Computed values

crystal & symmetry & case & theory & Ru isomer shift relative to Ru metal [mm/s] & quadrupole coupling eQV_zz at the Ru site [mm/s] & Vzz at the Ru nucleus [×10²¹ V/m²] & Ru quadrupolar asymmetry parameter ηQ \\
\hline
orthorhombic GdRu2SiC & Cmcm & 99Ru Mössbauer spectroscopy & r2SCAN & -0.12 & -0.63 & -8.12 & 0.48 \\
ZrTi2Ru & Immm & 99Ru Mössbauer spectrum & r2SCAN & 0.13 & 0.16 & 2.09 & 0.30 \\
orthorhombic Nb4Mn3Ru & Pmmm & 99Ru Mössbauer spectroscopy & r2SCAN & 0.15 & 0.18 & 2.32 & 0.56 \\
HfZrRu & I4mm & 99Ru Mössbauer spectrum & r2SCAN & -0.07 & -0.01 & -0.167 & 0.00 \\
orthorhombic ErRuSi & Pnma & 99Ru Mössbauer spectroscopy & r2SCAN & -0.22 & 0.49 & 6.28 & 0.24 \\
FeRuAl2 & P2/m & 99Ru Mössbauer spectrum & r2SCAN & -0.40 & 0.11 & 1.47 & 0.40 \\
CaRuGe2 & P21/m & 99Ru Mössbauer spectrum & r2SCAN & -0.41 & -0.25 & -3.26 & 0.73 \\
tetragonal URuGa5 & P4/mmm & 99Ru Mössbauer spectroscopy & r2SCAN & -0.32 & -0.23 & -2.92 & 0.00 \\